DFT results

V2CdBr6 (C2/m); DFT (LDA) (remark: not the ground state); electron effective mass m* 0.41 m₀
Sr$_{2}$Ca$_{2}$Bi$_{2}$S (I4/mmm), (100) facet, 5.2 Å thick; HSE12; calculated electronic band gap 1.68 eV
Hf2InTe4 (P2/m); vdW-DF-C09; density of states within about 0.4 eV of the Fermi energy 0.445 states/eV per atom
Nb2Pt9Al (P4/mmm); v2-sregTM; density of states within about 0.4 eV of the Fermi energy 0.745 states/eV per atom
MgHfBi, (100) film, about 11 Å thick ({110} on the underlying tetragonal axes), with Al for the outermost Mg; DFT (LDA); electron work function 4.12 eV
rock-salt zirconium mononitride, C$_\text{N}$ defect, site fraction 1/16; DFT-r2SCAN; a 4.596 angstrom; mean dopant-site bond length (CN = 6) 2.281 angstrom; relative change in mean atomic volume 0.513 %
Na2LiRhH6 (Fm-3m), Pb substituting for Li, 1 in 4; DFT-HSE06 (remark: doubtful: it includes the strain energy of another functional's geometry); substitution energy E$_{sub}$ 3.71 eV
Rh$_{3}$Cu (I4/mmm), (100) facet, 3.7 Å thick; optB88-vdW (remark: doubtful: it includes the strain energy of another functional's geometry); E$_{surf}$ 2.27 J/m²
Cr$_{4}$Fe (C2/m), (100) facet, 11.5 Å thick; MACE-MPA-0 (machine-learned potential); E$_{surf}$ 3.22 J/m²
WSi$_{3}$C$_{4}$ (Fmm2); DFT-PBEsol; density of states within about 0.4 eV of the Fermi energy 0.499 states/eV per atom
Cd$_{2}$Hg$_{3}$S$_{3}$Se$_{2}$ (Imm2), neutral V$_\text{Se}$ defect (site 1 of 2), 30 atoms/cell; HISS+SOC; calculated widest band gap in the vicinity of the Fermi level 1.692 eV; calculated energy gap between occupied and unoccupied states 1.692 eV
In$_{2}$GeSTe$_{2}$ (I4mm), (110) facet, 11.8 Å thick; DFT-HSE06 (remark: doubtful); electron work function 4.15 eV
Ba$_{3}$MgGe$_{2}$ (Ibam), (010) facet, 7.7 Å thick; DFT-HSE06; IP 1.90 eV
orthorhombic calcium zirconium oxide, (001) facet, 5.6 Å thick; DFT-r2SCAN; E$_{surf}$ 1.29 J/m²
TiMnSb (Pnma), (010) facet, 7.6 Å thick; DFT-r2SCAN (remark: doubtful); density of states within about 0.2 eV of the Fermi energy 0.422 states/eV per atom; degree of spin polarisation around E$_{F}$ -98.29 %; maximum site-projected spin moment 3.966 μ_B
Zr$_{3}$Ti$_{3}$Ge$_{2}$P (P$\bar{6}$2m); DFT-r2SCAN; density of states within about 0.4 eV of the Fermi energy 0.433 states/eV per atom
Ca$_{2}$LaIr (Pnma), (100) facet, 3.8 Å thick; HSEsol; electron work function 2.65 eV
LaPtI (P$\bar{3}$m1); HISS; calculated direct band gap 1.559 eV; reciprocal of the direction-averaged inverse hole effective mass 0.698 m₀
Ba2In7Al (P-4m2), neutral Ba vacancy, 30-atom cell, from the pure elements; DFT (LDA) (remark: doubtful: it includes the strain energy of another functional's geometry); defect formation enthalpy ΔH$_{f}$ 3.31 eV
Ag$_{5}$Al$_{6}$ (C2/m); DFT-r2SCAN; a 9.333 angstrom; cell length b 2.882 angstrom; c-axis lattice parameter 13.43 angstrom
RhCu (I4$_{1}$/amd), (101) facet, 9.9 Å thick; rVV10; density of states within about 0.2 eV of the Fermi energy 1.427 states/eV per atom
HfTi3CN2 (P1); DFT-r2SCAN; volume 11.7 Å3/atom
SrBeSbH (P3m1); MS-PBEl; calculated direct band gap 2.368 eV
SrCaNb$_{2}$O$_{6}$ (I$\bar{4}$2m), Mg$_\text{Ca}$ defect, site fraction 1/4; DFT-r2SCAN; a 5.587 angstrom; c-axis lattice parameter 8.034 angstrom; mean dopant-site bond length (CN = 8) 2.615 angstrom; relative change in mean atomic volume -1.480 %
Hf$_{4}$S$_{3}$Se$_{3}$Te$_{2}$ (P1), neutral Se$_\text{S}$ defect (site 1 of 3), 24 atoms/cell; rVV10 (remark: doubtful: it relaxed to a cell whose proportions differ from the given one's by over 8%); density of states within about 0.4 eV of the Fermi energy 0.193 states/eV per atom
SnGeSSe (P2$_{1}$/m), freestanding sheet, 1 ML; rev-vdW-DF2; cleavage energy 0.44 J/m²
YScSb$_{2}$ (Pmmn), (001) facet, 8.4 Å thick; r2SCAN+rVV10; electron work function 3.99 eV
FePt$_{2}$Sn$_{4}$ (P$\bar{1}$), Ni$_\text{Fe}$ defect, site fraction 1/4; DFT-HSE06; density of states within about 0.4 eV of the Fermi energy 0.268 states/eV per atom; degree of spin polarisation around E$_{F}$ 3.00 %; net μ$_{spin}$ per cell 2.758 μ_B; maximum site-projected spin moment 3.197 μ_B
Zr4Sb2AsP (P-3m1), (11-20) surface, 9.6 Å film; DFT-PBEsol; electron work function 4.00 eV
ScPt$_{12}$Sn$_{3}$ (P4/mmm), neutral H$_\text{i}$ defect, 32 atoms/cell; DFT-r2SCAN; largest displacement of a host atom 0.083 angstrom
NbMoRuC (P-6m2), Ta substituting for Nb, 1 in 8; r2SCAN+SOC; density of states within about 0.4 eV of the Fermi energy 0.588 states/eV per atom
InAl$_{3}$P$_{4}$ (Pm), B$_\text{Al}$ defect (site 2 of 3), site fraction 1/12; DFT-PBEsol; calculated widest band gap in the vicinity of the Fermi level 1.300 eV; calculated energy gap between occupied and unoccupied states 1.300 eV